First-principles data

- gaseous SbMe2(NHMe), name: dimethyl(methylamido)antimony: ωB97M-V//ωB97X-D3(BJ) (remark: the ion is at best metastable) antimony 5p content of the orbital containing the added electron in the relaxed negative ion 60 %, nitrogen 2p content of the orbital containing the added electron in the relaxed negative ion 15 %, carbon 2p content of the orbital containing the added electron in the relaxed negative ion 8 %, hydrogen 1s content of the orbital containing the added electron in the relaxed negative ion 4 %, proportion of the additional electron's orbital in the relaxed negative ion not described by the free atoms' occupied shells 6 %, rms radius of the added electron's orbital at the anion equilibrium geometry 2.3 Å
- gaseous Sb(OEt)3, name: triethoxoantimony: ωB97M-V//ωB97X-D3(BJ) antimony 5p content of the orbital containing the added electron in the relaxed negative ion 76 %, oxygen 2p content of the orbital containing the added electron in the relaxed negative ion 19 %, rms radius of the added electron's orbital at the anion equilibrium geometry 1.9 Å
- gaseous Sb(vinyl)2, name: divinylantimony: ωB97M-V//ωB97X-D3(BJ) antimony 5p content of the orbital containing the added electron in the relaxed negative ion 79 %, carbon 2p content of the orbital containing the added electron in the relaxed negative ion 20 %, rms radius of the added electron's orbital at the anion equilibrium geometry 2.2 Å
- gaseous Sb(SiMe3)2, name: bis(trimethylsilyl)antimony: ωB97M-V//ωB97X-D3(BJ) antimony 5p content of the orbital containing the added electron in the relaxed negative ion 87 %, silicon 3p content of the orbital containing the added electron in the relaxed negative ion 5 %, rms radius of the added electron's orbital at the anion equilibrium geometry 2.0 Å
- gaseous SbHMe, name: hydrido(methyl)antimony: ωB97M-V//ωB97X-D3(BJ) antimony 5p content of the orbital containing the added electron in the relaxed negative ion 97 %, rms radius of the added electron's orbital at the anion equilibrium geometry 2.0 Å
- gaseous SbI2, name: antimony diiodide: ωB97M-V//ωB97X-D3(BJ) (remark: a ground state's spin is unsure) antimony 5p content of the orbital containing the added electron in the relaxed negative ion 75 %, iodine 5p content of the orbital containing the added electron in the relaxed negative ion 24 %, rms radius of the added electron's orbital at the anion equilibrium geometry 2.2 Å
- gaseous SbMe, name: methylantimony: ωB97M-V//ωB97X-D3(BJ) antimony 5p content of the orbital containing the added electron in the relaxed negative ion 97 %, rms radius of the added electron's orbital at the anion equilibrium geometry 2.0 Å